CoNiGe2 (space group P4/mmm); DFT (LDA); magnetic moment: 0.04 μB/atom